A Cl atom (in Cl5W; bonded to W; Cl-W 2.27 Å; one of 3 alike) of reacted WCl6 (split into Cl5W (on Hf and O) and Cl (on Hf)) on amorphous HfO$_2$ with 6.7 OH groups/nm² (coverage 0.84 per nm²) was studied in r²SCAN ΔSCF on r²SCAN+rVV10 geometries (remark: not checked against measurements; one small patch, and a learned potential made the glass; other products may be lower; less sure, as electrons probably drifted into a level that the hole pulls down), where its Cl 2p3/2 binding energy shift relative to Cl bonded to W in gas-phase WCl$_6$ equals -1.48 eV and its final-state component ΔE$_{final}$ of the Cl 2p3/2 shift from Cl bonded to W in WCl$_6$ gas equals -0.81 eV.